DFT results

Crystal  Space group  Case  Method  Result
V2O5  C2/m  Zr replacing vanadium  r2SCAN+rVV10, against HSE06's band edges  depth of the donor charge transition level from the CBM 1.60 eV; acceptor transition level relative to the valence band maximum 1.54 eV; deepest defect energy level (above the VBM or below the CBM, whichever is closer) 1.54 eV
LuTa3O9  P2_1/m  F interstitial defect  r2SCAN, against HSE06's band edges  depth of the donor charge transition level from the CBM 2.84 eV; acceptor transition level relative to the valence band maximum 2.09 eV; deepest defect energy level (above the VBM or below the CBM, whichever is closer) 2.09 eV
ordered CuAlSe1.5S0.5  C2  vanadium replacing Al  r2SCAN, against HSE06's band edges  depth of the donor charge transition level from the CBM 1.98 eV; acceptor transition level relative to the valence band maximum 1.91 eV; deepest defect energy level (above the VBM or below the CBM, whichever is closer) 0.55 eV; defect emission peak energy 1.60 eV; classical capture barrier 2.07 eV
BaMgO2  P3121  interstitial S  r2SCAN, against HSE06's band edges  depth of the donor charge transition level from the CBM 3.35 eV; acceptor transition level relative to the valence band maximum 2.68 eV; deepest defect energy level (above the VBM or below the CBM, whichever is closer) 2.03 eV